DFT results

[rev-vdW-DF2] the reaction RhCl(PF3)2* → Rh(PF3)2* + Cl* on Rh(211) (remark: it probably has a faster way to split): Rh-Cl separation at the saddle point for the dissociating bond = 3.02 Å, modulus of the imaginary harmonic frequency of the transition structure on a rigid slab = 55 cm⁻¹, net QTAIM charge on the adsorbate in the transition state = -0.48 e, zero-point energy correction to the forward activation energy = 0.00 eV
[rev-vdW-DF2] elementary step Al(N(CH₃)₂)3* + RhCl(PF₃)₂* → Al(N(CH₃)₂)3Cl* + Rh(PF₃)₂* on RhAl(110) with mixed Al/Rh termination (remark: the saddle is only one stage's, and another may be higher; a much lower path may exist; DFT didn't follow the whole path): Rh-Cl separation at the saddle point for the dissociating bond = 2.56 Å, r(Al···Cl) of the newly forming bond in the transition structure = 3.87 Å, modulus of the imaginary harmonic frequency of the transition structure on a rigid slab = 49 cm⁻¹, net QTAIM charge on the adsorbate in the transition state = -0.65 e, zero-point energy correction to the forward activation energy = 0.01 eV
[rev-vdW-DF2] RhCl₃(ad) + H(ad) → RhCl₂(ad) + HCl(ad) on RhSi(011) (MnP prototype, Si termination, b < a < c) (remark: the saddle is only one stage's, and another may be higher; DFT didn't follow the whole path): Rh-Cl separation at the saddle point for the dissociating bond = 2.48 Å, r(Cl···H) of the newly forming bond in the transition structure = 1.52 Å, modulus of the imaginary harmonic frequency of the transition structure on a rigid slab = 262 cm⁻¹, net QTAIM charge on the adsorbate in the transition state = -1.39 e, zero-point energy correction to the forward activation energy = -0.12 eV